When NiGeO$_{3}$ (11$\bar{2}$0) (space group R$\bar{3}$, rhombohedral) (7.4 Å thick) is calculated with r2SCAN, the magnetic moment per atom is 0.40 μB/atom.
We ran HSE06 on CuNi$_{2}$Co$_{2}$ (10$\bar{1}$0) (space group P$\bar{3}$m1, trigonal) (6.4 Å thick) and found that its magnetic moment per atom is 1.15 μB/atom.
We ran GAM on SnCoRhTi (space group F$\bar{4}$3m, cubic) (remark: not the ground state) and found that its magnetic moment per atom is 0.49 μB/atom.
We ran HSE06 on Co$_{3}$MgCaO$_{8}$ (space group Cm, monoclinic) and found that its magnetic moment per atom is 0.23 μB/atom.
When Ga$_{2}$PdMn (110) (space group P4/mmm, tetragonal) (3.9 Å thick) is calculated with LDA, the magnetic moment per atom is 0.79 μB/atom.
We ran r2SCAN on CoLaSr (100) (space group Cmcm, orthorhombic) (7.8 Å thick) and found that its magnetic moment per atom is 0.29 μB/atom.
We ran HSE06 on CrCuSr$_{2}$O$_{3}$S (100) (space group P4/nmm, tetragonal) (7.7 Å thick) and found that its magnetic moment per atom is 0.38 μB/atom.
We ran PBEsol on Cu$_{3}$NiCo$_{2}$ (space group P3m1, trigonal) and found that its magnetic moment per atom is 0.63 μB/atom.